{"formula": "TaIrSi", "sg": "F-43m, #216", "xc": "AK13", "direction-averaged hole mass mh (harmonic mean) [m_e]": 0.738}
{"formula": "Zr2Co2BiSb", "sg": "P-4m2, #115", "case": "1/1 superlattice", "xc": "WC", "direction-averaged hole mass mh (harmonic mean) [m_e]": 1.266}
{"formula": "Na2AlGaSe4", "sg": "I-4", "xc": "r2SCAN", "direction-averaged hole mass mh (harmonic mean) [m_e]": 0.595, "maximum zone-centre vibrational frequency of the computational cell [cm⁻¹]": 368.3, "mixing energy relative to NaAlSe2 and NaGaSe2 in the I-42d structure [meV per atom]": 0.629}
{"formula": "Na3TaS4", "sg": "I-42m, #121", "xc": "HISS", "remark": "doubtful", "direction-averaged hole mass mh (harmonic mean) [m_e]": 3.182}